DFT (r2SCAN) predicts that Ca2RhSi2 (C2/m) has a ρ of 3.87 g/cm³, a cohesive energy (E_coh) of 4.55 eV/atom and an electronic density of states at the Fermi level N(EF) of 0.387 per eV per atom.
DFT (PBE) predicts that Ni2BaSi2 (I4/mmm) has a ρ of 5.26 g/cm³, a decomposition energy ΔEd (compound minus competing phases) of 65 meV atom⁻¹, a cohesive energy (E_coh) of 4.61 eV/atom and an electronic density of states at the Fermi level N(EF) of 0.55 per eV per atom.
DFT (r2SCAN) predicts that K4CdBeO4 (I222) has a ρ of 3.44 g/cm³, a decomposition energy ΔEd (compound minus competing phases) of 83 meV atom⁻¹ and a cohesive energy (E_coh) of 3.53 eV/atom.
DFT (r2SCAN) predicts that Pb3Pd5K (P4/mmm) has a ρ of 9.82 g/cm³, a cohesive energy (E_coh) of 3.54 eV/atom and an electronic density of states at the Fermi level N(EF) of 0.45 per eV per atom.
r²SCAN+rVV10 gives Ta3BBi (Cmcm) (no spin) a ρ of 14.29 g/cm³, a cohesive energy (E_coh) of 7.08 eV/atom and an electronic density of states at the Fermi level N(EF) of 0.462 per eV per atom.
r²SCAN+rVV10 predicts that Li2MgS2 (P-3m1) has a ρ of 2.13 g/cm³, a decomposition energy ΔEd (compound minus competing phases) of 23 meV atom⁻¹ and a cohesive energy (E_coh) of 3.80 eV/atom.
DFT (r2SCAN) predicts that CdSe (Fm-3m) has a ρ of 6.92 g/cm³, a decomposition energy ΔEd (compound minus competing phases) of 104 meV atom⁻¹, a cohesive energy (E_coh) of 2.46 eV/atom and an electronic density of states at the Fermi level N(EF) of 0.04 per eV per atom. Experiment gives CdSe (P63mc) a cohesive energy of 2.46 eV per atom (Born-Haber cycle). Experiment gives CdSe (cadmoselite, wurtzite type, P63mc) a density of 5.66 g/cm³ (X-ray density).
DFT (PBEsol) gives NiSmGe (I41md) a ρ of 8.20 g/cm³ and an electronic density of states at the Fermi level N(EF) of 0.78 per eV per atom.
DFT (r2SCAN) predicts that α-LiNH2 (I-4) has a ρ of 1.22 g/cm³, a decomposition energy ΔEd (compound minus competing phases) of -83 meV atom⁻¹ and a cohesive energy (E_coh) of 3.32 eV/atom. In the lab, it shows a density of 1.178 g/cm³ (290.65 K).
r²SCAN+rVV10 predicts that Zr2VAs2 (P4/nmm) has a ρ of 7.14 g/cm³, a decomposition energy ΔEd (compound minus competing phases) of 40 meV atom⁻¹, a cohesive energy (E_coh) of 5.70 eV/atom and an electronic density of states at the Fermi level N(EF) of 0.38 per eV per atom.
DFT (r2SCAN) predicts that RhYSr3O6 (R-3c) has a ρ of 5.85 g/cm³, a decomposition energy ΔEd (compound minus competing phases) of -56 meV atom⁻¹ and a cohesive energy (E_coh) of 5.73 eV/atom.
DFT (r2SCAN) predicts that Bi2PbPd4P (Imm2) has a ρ of 10.93 g/cm³, a decomposition energy ΔEd (compound minus competing phases) of 29 meV atom⁻¹, a cohesive energy (E_coh) of 3.72 eV/atom and an electronic density of states at the Fermi level N(EF) of 0.38 per eV per atom.
r²SCAN+rVV10 predicts that SrB4N4Te (P21/m) has a ρ of 3.50 g/cm³, a decomposition energy ΔEd (compound minus competing phases) of 55 meV atom⁻¹ and a cohesive energy (E_coh) of 6.36 eV/atom.
DFT (r2SCAN) predicts that ZrNF (Fdd2) has a ρ of 5.48 g/cm³ and a cohesive energy (E_coh) of 6.59 eV/atom.
DFT (r2SCAN) gives HAsO2 (Iba2) a ρ of 3.55 g/cm³, a decomposition energy ΔEd (compound minus competing phases) of 32 meV atom⁻¹ and a cohesive energy (E_coh) of 3.87 eV/atom.
r²SCAN+rVV10 gives TiNiBi (F-43m) a ρ of 9.52 g/cm³, a decomposition energy ΔEd (compound minus competing phases) of 102 meV atom⁻¹, a cohesive energy (E_coh) of 4.36 eV/atom and an electronic density of states at the Fermi level N(EF) of 0.74 per eV per atom.
DFT (r2SCAN) predicts that Na2MgCl4 (Pbam) has a ρ of 2.27 g/cm³, a decomposition energy ΔEd (compound minus competing phases) of 8 meV atom⁻¹ and a cohesive energy (E_coh) of 3.42 eV/atom.
DFT (r2SCAN) predicts that PbTaS2 (P63/mmc) has a ρ of 8.58 g/cm³, a decomposition energy ΔEd (compound minus competing phases) of -19 meV atom⁻¹, a cohesive energy (E_coh) of 5.18 eV/atom and an electronic density of states at the Fermi level N(EF) of 0.30 per eV per atom.
DFT (PBEsol) predicts that FeSbS (P21/c) has a ρ of 7.27 g/cm³. In experiments on FeSbS (P21/c), the density is 6.978 g/cm³ (gudmundite, 298 K, X-ray diffraction).
r²SCAN+rVV10 gives beta-tungsten diphosphide a ρ of 9.26 g/cm³, a decomposition energy ΔEd (compound minus competing phases) of -51 meV atom⁻¹, a cohesive energy (E_coh) of 5.59 eV/atom and an electronic density of states at the Fermi level N(EF) of 0.18 per eV per atom. In experiments on it, the density is 9.17 g/cm³ (MoP2 type).
DFT (r2SCAN) predicts that BiPd2Ca5 (I4/mcm) has a ρ of 4.52 g/cm³, a decomposition energy ΔEd (compound minus competing phases) of 18 meV atom⁻¹, a cohesive energy (E_coh) of 3.34 eV/atom and an electronic density of states at the Fermi level N(EF) of 0.52 per eV per atom.
DFT (r2SCAN) gives niobium diphosphide (Cmc21) a ρ of 5.28 g/cm³, a cohesive energy (E_coh) of 5.11 eV/atom and an electronic density of states at the Fermi level N(EF) of 0.563 per eV per atom. Experimentally, NbP2 (C2/m) has a density of 5.392 g/cm³ (X-ray).
DFT (r2SCAN) predicts that lanthanum platinum borocarbide (I4/mmm) has a ρ of 11.53 g/cm³, a decomposition energy ΔEd (compound minus competing phases) of 20 meV atom⁻¹, a cohesive energy (E_coh) of 6.60 eV/atom and an electronic density of states at the Fermi level N(EF) of 0.34 per eV per atom.
DFT (r2SCAN) predicts that Sn2RuAc (P21/m) has a ρ of 8.84 g/cm³, a decomposition energy ΔEd (compound minus competing phases) of 16 meV atom⁻¹, a cohesive energy (E_coh) of 4.61 eV/atom and an electronic density of states at the Fermi level N(EF) of 0.48 per eV per atom.